Computed values

Within DFT-r2SCAN, SnPbGe3Si3 [Pm] (-1% biaxial strain in the (001) plane) (remark: without LO-TO splitting) is found to have a highest-frequency Γ mode without LO–TO splitting of 400 cm⁻¹. Within DFT-PBEsol, Rb2Mg2AsSb [P4mm] (remark: without LO-TO splitting) is found to have a highest-frequency Γ mode without LO–TO splitting of 272 cm⁻¹. Within MACE-MPA-0 (machine-learned potential), tetragonal AlCu₂Ni [I4/mmm, tetragonal] (remark: without LO-TO splitting) is found to have a highest-frequency Γ mode without LO–TO splitting of 283 cm⁻¹. Within DFT-PBEsol, CaPtTe [I41md] (remark: without LO-TO splitting) is found to have a highest-frequency Γ mode without LO–TO splitting of 199 cm⁻¹. orthorhombic SnPb₂SSe₂ [Imm2, orthorhombic] was studied in DFT-r2SCAN (remark: without LO-TO splitting), where its highest-frequency Γ mode without LO–TO splitting equals 178 cm⁻¹. orthorhombic TeO₃ [Pnna, orthorhombic] was studied in DFT-r2SCAN (remark: without LO-TO splitting), where its highest-frequency Γ mode without LO–TO splitting equals 839 cm⁻¹. Within DFT-r2SCAN, orthorhombic AlNi [Pmmn, orthorhombic] (remark: without LO-TO splitting) is found to have a highest-frequency Γ mode without LO–TO splitting of 399 cm⁻¹. tetragonal RhCa₂ [I4/mcm, tetragonal] was studied in PET-OMat-S (machine-learned potential) (remark: without LO-TO splitting), where its highest-frequency Γ mode without LO–TO splitting equals 211 cm⁻¹. Within SevenNet-0 (machine-learned potential), orthorhombic Sc₂SrO₄ [Ama2, orthorhombic] (remark: without LO-TO splitting) is found to have a highest-frequency Γ mode without LO–TO splitting of 711 cm⁻¹. orthorhombic ordered In₀.₂₅Ga₀.₅Al₀.₂₅As [Pmm2, orthorhombic] was studied in SOGGA (remark: without LO-TO splitting), where its highest-frequency Γ mode without LO–TO splitting equals 367 cm⁻¹. Within r2SCAN+rVV10, CuZnBi [Cmcm] (remark: without LO-TO splitting) is found to have a highest-frequency Γ mode without LO–TO splitting of 231 cm⁻¹. Within DFT-PBEsol, rhombohedral BiCa₂ScO₆ [R3, rhombohedral] (+2.25% shear deformation between [0001] and [11-20]) (remark: without LO-TO splitting) is found to have a highest-frequency Γ mode without LO–TO splitting of 654 cm⁻¹.